Calculated properties

Within r2SCAN+U, AgWF8 in P21/m is found to have a formation energy from the elements of -2.32 eV atom⁻¹.